Computed values

CsNCO [#160]
functional: vdW-DF2
formation energy: -1.20 eV per atom

ZrRhAs [#216]
functional: DFT (r2SCAN)
mean electron effective mass: 0.37 electron masses

MgHgZn2Se4 [#115]
functional: DFT (r2SCAN)
remark: without LO-TO splitting
highest zone-center phonon frequency: 319 cm⁻¹

Au2MgSiTe4 [I-4]
functional: DFT (r2SCAN)
volume: 30.5 Å³ per atom

Li6S2Se [#139], +1.5% biaxial strain in the (001) plane, other dimensions held
functional: PET-OMAD-S+D3(BJ) (machine-learned potential)
energy relative to the unstrained cell: 2.149 meV/atom
mean in-plane stress, positive in tension: 1.478 GPa

2H-YCuO2 [P63/mmc], -0.5% biaxial strain in the (0001) plane
functional: DFT-PBEsol
lowest optical phonon at the zone centre (negative if imaginary): 37.56 cm⁻¹
mean electronic relative permittivity: 5.079
long-wavelength refractive index (mean over directions): 2.254
birefringence (extraordinary less ordinary index): -0.131

Zr4Si2CN [#164]
functional: hybrid DFT (HSE06)
lowest optical phonon at the zone centre (negative if imaginary): 88.33 cm⁻¹

InB4As5 [#44]
functional: PET-MAD-S 1.6 (machine-learned potential)
shear modulus (Hill average): 82.43 GPa
Young's modulus (Hill average): 197.7 GPa
highest zone-centre vibration of the computed cell: 675.1 cm⁻¹
Poisson's ratio (Hill average): 0.199
Vickers hardness (empirical estimate): 12.45 GPa
longitudinal speed of sound in a polycrystal: 6.289 km/s